Computed values

Electron transport in cubic BaSnO3 was studied in HSE06 + SOC, where its maximum power factor per unit relaxation time (PF/τ) at 300 K equals 1.9 ×10¹⁰ W/(m K² s), its maximum power factor per unit relaxation time (PF/τ) at 600 K equals 5.2 ×10¹⁰ W/(m K² s) and its maximum power factor per unit relaxation time (PF/τ) at 900 K equals 9.4 ×10¹⁰ W/(m K² s).
P-type transport in lead zirconium oxide (PbZrO3) (P4mm) was studied in HSE06 + SOC, where its maximum power factor per unit relaxation time (PF/τ) at 300 K equals 7.1 ×10¹⁰ W/(m K² s), its maximum power factor per unit relaxation time (PF/τ) at 600 K equals 19 ×10¹⁰ W/(m K² s) and its maximum power factor per unit relaxation time (PF/τ) at 900 K equals 37 ×10¹⁰ W/(m K² s).
Electron transport in rock-salt RbCl (Fm-3m) was studied in HSE06 + SOC, where its maximum power factor per unit relaxation time (PF/τ) at 300 K equals 2.7 ×10¹⁰ W/(m K² s), its maximum power factor per unit relaxation time (PF/τ) at 600 K equals 7.6 ×10¹⁰ W/(m K² s) and its maximum power factor per unit relaxation time (PF/τ) at 900 K equals 14 ×10¹⁰ W/(m K² s).
Within r2SCAN + SOC, electrons in NaBaPdH3 (P63/mmc) is found to have a maximum power factor per unit relaxation time (PF/τ) at 300 K of 34 ×10¹⁰ W/(m K² s), a maximum power factor per unit relaxation time (PF/τ) at 600 K of 82 ×10¹⁰ W/(m K² s) and a maximum power factor per unit relaxation time (PF/τ) at 900 K of 110 ×10¹⁰ W/(m K² s).
Within r2SCAN + SOC, electron transport in Ba2GaGeN (P2_1/m) (remark: The undoped crystal's own electrons and holes change the coefficient by 10 μV/K or more up to 10¹⁹ per cm³ at 300 K, up to 10²⁰ at 600 K and up to 10²⁰ at 900 K, and the second set's often at heavier doping and lower temperature too. Those values, of which some even have their sign reversed, hang on the gap, and on giving electrons and holes the same relaxation time. r2SCAN usually makes a gap too narrow. HSE06 gives these bands a gap of 0.37 eV) is found to have a maximum power factor per unit relaxation time (PF/τ) at 300 K of 8.1 ×10¹⁰ W/(m K² s), a maximum power factor per unit relaxation time (PF/τ) at 600 K of 20 ×10¹⁰ W/(m K² s) and a maximum power factor per unit relaxation time (PF/τ) at 900 K of 32 ×10¹⁰ W/(m K² s).
Within r2SCAN + SOC, holes in MgBe2As2 (P-3m1) (remark: The undoped crystal's own electrons and holes change the coefficient by 10 μV/K or more up to 10¹⁸ per cm³ at 900 K, and the second set's often at heavier doping and lower temperature too. Those values hang on the gap, and on giving electrons and holes the same relaxation time. r2SCAN usually makes a gap too narrow. HSE06 gives these bands a gap of 0.84 eV) is found to have a maximum power factor per unit relaxation time (PF/τ) at 300 K of 5.1 ×10¹⁰ W/(m K² s), a maximum power factor per unit relaxation time (PF/τ) at 600 K of 18 ×10¹⁰ W/(m K² s) and a maximum power factor per unit relaxation time (PF/τ) at 900 K of 36 ×10¹⁰ W/(m K² s).
Within r2SCAN + SOC, electron transport in calcium gallium antimonide (Ca5Ga2Sb6) (Pbam) (remark: The undoped crystal's own electrons and holes change the coefficient by 10 μV/K or more up to 10¹⁹ per cm³ at 300 K, up to 10²⁰ at 600 K and up to 10²⁰ at 900 K, and the second set's often at heavier doping and lower temperature too. Those values hang on the gap, and on giving electrons and holes the same relaxation time. r2SCAN usually makes a gap too narrow. HSE06 gives these bands a gap of 0.30 eV) is found to have a maximum power factor per unit relaxation time (PF/τ) at 300 K of 9.7 ×10¹⁰ W/(m K² s), a maximum power factor per unit relaxation time (PF/τ) at 600 K of 14 ×10¹⁰ W/(m K² s) and a maximum power factor per unit relaxation time (PF/τ) at 900 K of 13 ×10¹⁰ W/(m K² s).
Within r2SCAN + SOC, electrons in Ag2HgGeSe3S (Cm) (remark: The undoped crystal's own electrons and holes change the coefficient by 10 μV/K or more up to 10¹⁸ per cm³ at 600 K and up to 10¹⁹ at 900 K, and the second set's often at heavier doping and lower temperature too. Those values hang on the gap, and on giving electrons and holes the same relaxation time. r2SCAN usually makes a gap too narrow. HSE06 gives these bands a gap of 0.82 eV) is found to have a maximum power factor divided by relaxation time at 600 K with a Seebeck coefficient magnitude of at least 100 μV/K of 3.4 ×10¹⁰ W/(m K² s) and a maximum power factor divided by relaxation time at 900 K with a Seebeck coefficient magnitude of at least 100 μV/K of 8.4 ×10¹⁰ W/(m K² s).
Within HSE06 + SOC, electron transport in kesterite-type Ag2ZnGeSe4 is found to have a maximum power factor per unit relaxation time (PF/τ) at 300 K of 1.4 ×10¹⁰ W/(m K² s), a maximum power factor per unit relaxation time (PF/τ) at 600 K of 3.7 ×10¹⁰ W/(m K² s) and a maximum power factor per unit relaxation time (PF/τ) at 900 K of 7.2 ×10¹⁰ W/(m K² s).
Within HSE06 + SOC, electron transport in Mg2Cd2TeSe3 (C2) is found to have a maximum power factor per unit relaxation time (PF/τ) at 300 K of 1.7 ×10¹⁰ W/(m K² s), a maximum power factor per unit relaxation time (PF/τ) at 600 K of 4.6 ×10¹⁰ W/(m K² s) and a maximum power factor per unit relaxation time (PF/τ) at 900 K of 8.2 ×10¹⁰ W/(m K² s).
Within r2SCAN + SOC, p-type transport in tetradymite Bi2Te2S (remark: The undoped crystal's own electrons and holes change the coefficient by 10 μV/K or more up to 10¹⁸ per cm³ at 300 K, up to 10¹⁹ at 600 K and up to 10²⁰ at 900 K, and the second set's often at heavier doping and lower temperature too. Those values, of which some even have their sign reversed, hang on the gap, and on giving electrons and holes the same relaxation time. r2SCAN usually makes a gap too narrow. HSE06 gives these bands a gap of 0.18 eV) is found to have a maximum power factor per unit relaxation time (PF/τ) at 300 K of 12 ×10¹⁰ W/(m K² s), a maximum power factor per unit relaxation time (PF/τ) at 600 K of 34 ×10¹⁰ W/(m K² s) and a maximum power factor per unit relaxation time (PF/τ) at 900 K of 65 ×10¹⁰ W/(m K² s).
Electron transport in silver copper niobium selenide (AgCu2NbSe4) (P-42m) was studied in HSE06 + SOC, where its maximum power factor divided by relaxation time at 300 K with a Seebeck coefficient magnitude of at least 100 μV/K equals 5.1 ×10¹⁰ W/(m K² s).